Compound	Space group	System	Theory	Remark	Result
initially bare bixbyite Y2O3(111), after replacing 4.6 O per nm² by 2 Cl each	-	removal of one surface atom as YCl3(g), 1.94 nm² cell	rev-vdW-DF2//r2SCAN+rVV10	not checked against measurements; a rebuilt layer, which a real surface needn't reach; an upper bound	minimum removal energy over the sites sampled, any ligands coming from the surface 3.99 eV
amorphous In-Ga-Zn oxide (In:Ga:Zn = 2:1:1)	-	O atom (bonded to 1 In and 2 Ga; 3.15 Å from the defect) at an O vacancy holding one H (charge -1; as H on metal; the missing O was bonded to 3 In and 1 Zn; nearest metals Ga at 1.6 Å, In at 1.7 Å, In at 2.4 Å, Zn at 3.0 Å and In at 3.6 Å)	r2SCAN	such values missed their lab check; a learned potential made the glass; metals trap two of the electrons, and in HSE06 such forms are almost never as stable as charge +1; the sign means little, as η is near 1	¹⁷O QCC (C_Q) -4.77 MHz; electric-field-gradient (EFG) asymmetry η 0.96
amorphous Ga2O3	-	Ga atom (bonded to 4 O and 1 H; to 4 O without the defect; 1.87 Å from the defect) at an O vacancy holding two H (charge 0; as two H on metals; the missing O was bonded to 3 Ga; nearest metals Ga at 1.6 Å, Ga at 1.8 Å, Ga at 2.7 Å, Ga at 2.8 Å and Ga at 3.4 Å)	r2SCAN	not checked against measurements; a learned potential made the glass; with the core hole its sign may differ	initial-state Ga 1s core-level binding energy shift relative to the Ga average in the defect-free film 0.59 eV; change in the atom's initial-state Ga 1s binding energy on introducing the defect 0.07 eV
gaseous Ru(Me-amd)(CO)	-	name: carbonyl(N,N'-dimethylacetamidinato)ruthenium	ωB97M-V//ωB97X-D3(BJ)	not checked against measurements; spin-contaminated	vertical electron affinity 0.59 eV
wurtzite GaN with Ca on 8.33% of the cation sites and Hf on 8.33% of the cation sites	-	(0001) film at 0% biaxial strain, one quasi-random Ga40Ca4Hf4N48 cell, single domain	PBEsol	not checked against measurements	elastic constant C$_{11}$ 283 GPa; elastic constant C$_{12}$ 127 GPa; elastic constant C$_{13}$ 104 GPa; elastic constant C$_{33}$ 283 GPa; elastic constant C$_{44}$ 75 GPa
amorphous-phase InGaZnO$_4$	-	O atom (bonded to 1 In, 1 Ga and 1 Zn; 1.78 Å from the defect) at interstitial H (charge +1; as a hydroxyl; nearest metals Zn at 2.3 Å, Ga at 2.4 Å, Zn at 2.8 Å, In at 3.0 Å and Ga at 3.1 Å)	HSE06 on r2SCAN geometries	such values missed their lab check; a learned potential made the glass; the structure isn't a minimum in HSE06; includes a lasting rearrangement of the glass	¹⁷O QCC (C_Q) 3.11 MHz
Hacac/Ru(0001) adsorption system	-	Hacac: acetylacetone (enol)	r2SCAN+rVV10//rev-vdW-DF2	the same calculation in rev-vdW-DF2 missed its lab check	adsorption energy E$_{ads}$ (negative = bound) -2.17 eV; energy of formation from CH$_4$(g), H$_2$O(g) and H$_2$(g) 3.85 eV
the reaction Ir(CH2CHCH2)(CO)* → Ir(CO)* + CH2CHCH2* on Si-terminated IrSi(011) (axes b < a < c)	-	-	RPBE//rev-vdW-DF2	this method puts whole depositions too far uphill	Δ$_r$E for separately adsorbed species -0.05 eV
4-layer stack of BN in Ab Bc Cb Ba stacking	-	site letters run upward through the stack, cations lowercase and anions uppercase	HSE06 on r2SCAN+rVV10 geometries	not checked against measurements	⟨φ⟩_2 − ⟨φ⟩_1 (layer averages of the electrostatic potential at the atoms, numbered from the lowest layer) 132.9 mV; ⟨φ⟩_3 − ⟨φ⟩_2 (layer averages of the electrostatic potential at the atoms, numbered from the lowest layer) 4.2 mV; ⟨φ⟩_4 − ⟨φ⟩_3 (layer averages of the electrostatic potential at the atoms, numbered from the lowest layer) 88.5 mV
4H-SiC	P63mc	Mn on Si's site, 4H polytype, charge +1, spin 1, on the hexagonal site of Si, about C3v symmetry, nucleus: C with 4 Si at 1.87 to 1.90 Å, 3.61 Å from the atom with the most spin, mean of 3 alike	PBEsol on HSE06 geometries	may be spin-contaminated	A$_{iso}$(¹³C) 0.78 MHz; anisotropic ¹³C HFC A$_{aniso}$ (A∥ = A$_{iso}$ + 2A_aniso) 0.50 MHz; ∫(ρ↑ − ρ↓) dV over the atom's Voronoi cell 0.001 electrons
Br atom transfer from adsorbed SiHBr$_2$ to the Si-terminated Mo$_3$Si(110) surface, leaving SiHBr*	-	-	rev-vdW-DF2	this method missed its lab check	activation energy from the adsorbed reactant 0.16 eV
In-Ga-Zn oxide (amorphous, 1:1:4 metal atomic ratio)	-	O atom (bonded to 1 In and 3 Zn; 3.41 Å from the defect) at an O vacancy (charge +2; the missing O was bonded to 1 In and 3 Zn; nearest metals Zn at 2.0 Å, Zn at 2.3 Å, In at 2.4 Å, Zn at 2.6 Å and Zn at 3.3 Å)	HSE06 on r2SCAN geometries	such values missed their lab check; a learned potential made the glass	¹⁷O QCC (C_Q) 2.99 MHz
(O$_2$)_i in amorphous In–Ga–Zn–O (In:Ga:Zn = 10:1:1)	-	at a site beside a void where it rests at charge 0 as a triplet O2 molecule, with O bonded to In at 2.61 Å, and O bonded to Zn at 2.40 Å, Fermi level at the conduction band minimum, against O2 gas	r2SCAN	a learned potential made the glass; not checked against measurements, and a related check on crystals missed; without dispersion; one site in one model; in a larger cell the conduction band may take its electrons	formation energy in charge state -2 0.61 eV
clean (010)-oriented NiSi surface (Pnma convention, b shorter than a and c)	-	surface Si atom (bonded to H, 4 Ni and Si; 0.2 Å above the adsorbate-free surface's top heavy atom) beside adsorbed atomic H, at a coverage of 0.89/nm²	r2SCAN+rVV10	the thin slab distorts; the surface is metastable, as it has a lower form	length of the Si–H bond 1.50 Å; d$_{min}$(Si–Ni) 2.27 Å; length of the longest silicon–nickel bond 2.46 Å; bonded Si–Si distance 2.47 Å
Al-doped anatase TiO$_2$ with 4 Al substituting for Ti and 2 oxygen vacancies per 12 formula units	-	single SQS, zero stress, space group P1, ideal anatase axes with a ≤ b	r2SCAN+rVV10	this method missed its lab check	wavenumber of the soft transverse optical phonon polarised along a 637 cm⁻¹; b-axis soft-mode frequency 379 cm⁻¹; soft TO mode frequency for E ∥ c 419 cm⁻¹; fractional soft-mode contribution to ε$_{ion}$ along a 0.06; Δε$_{soft}$/ε$_{ion}$ along b 0.13; fraction of the c-axis ionic permittivity due to the soft mode 0.13
Pca2₁ HfO$_2$ with 6.25% Ce on the cation sites	-	(001) film, ε$_{xx}$ = ε$_{yy}$ = +2%, single SQS cell (Hf$_{30}$Ce$_2$O$_{64}$), lowest unconstrained switching pathway found, 32 f.u. switched	r2SCAN	not checked against measurements; the path passes a structure below both polar states; its saddle is one of uniform reversal	polarisation switching barrier 10.6 meV per formula unit
Σ17 (334)[1-10] symmetric tilt grain boundary in CsCl-type IrAl	-	-	PBEsol + Landauer transport	the same calculation in r2SCAN missed its lab check on pure metals' clean boundaries; may not be converged	ASR (area-specific resistance) 8.67 fΩ m²; mean electron reflectance 73.9 %; Landauer G/A 0.08524 ×10¹⁵ S/m²
a Ga dangling bond (backed by three As) near the interface of HfO2 on GaAs(110)	-	0.9 Å into the GaAs from interface 1, the upper (110) face of GaAs against HfO2	HSE06	one site in one model	net spin magnetic moment in charge state 0 1 μ_B; shortest bond length of the Ga atom, to As, charge state 0 2.491 Å; intrinsic atomic orbital (IAO) partial charge of Ga in charge state 0 -0.05 e; maximum on-site spin moment from Hirshfeld partitioning, on Ga, charge state 0 0.45 μ_B
α-quartz SiO2	P3221	C on Si's site	DD-RSH-CAM	the carriers may be the host's own; a charge may not be stable	highest stable charge state 2 e
gas-phase reaction CO → C + O	-	-	optB88-vdW//PBE0-D3(BJ)	not checked against measurements	molar enthalpy of reaction at 298 K 1088.8 kJ/mol
gaseous Si(OH)2(OEt)2⁺	-	doublet, cation of: diethoxydihydroxysilane	ωB97X-D3(BJ)	-	zero point energy (ZPE) 4.573 eV
bare α-Al2O3(0001)	-	C atom (bonded to H, 2 C and Zr) of intact adsorbed ZrCp(NMe2)3, coverage 0.73 per nm²	HSE06 ΔSCF on r2SCAN+rVV10 geometries	its lab check passed, but had no case like this; partly dissociated, with a bond stretched by over 18%; at best metastable, as a reacted form is lower	C 1s binding energy (referenced to the vacuum level of the adsorbate-free surface, calibrated to one measured line) 289.41 eV
gas-phase dissociative ionization e⁻ + Si(OH)(OtBu) → Si(OH)⁺ + OtBu + 2 e⁻	-	-	CCSD(T)//ωB97X-D3(BJ)	not checked against measurements	thermochemical reaction threshold ΔE(0 K) 11.56 eV
hydroxyl-covered monoclinic ZrO$_2$($\bar{1}$11) with a bridging OH density of 4.5 × 10¹⁴ cm⁻²	-	C atom (bonded to 2 H, C and S) of intact adsorbed EtSH, at a coverage of 0.75/nm²	HSE06 ΔSCF on r2SCAN+rVV10 geometries	its lab check passed, but had no case like this; at best metastable, as a reacted form is lower	C 1s binding energy (referenced to the vacuum level of the adsorbate-free surface, calibrated to one measured line) 290.47 eV